Hg6SSe4Te (P3m1, no. 156) by Stillinger-Weber (force field) => mean atomic volume 28.4 A^3/atom
V2Al3 (C2/m) by DFT-PBEsol => mean atomic volume 14.2 A^3/atom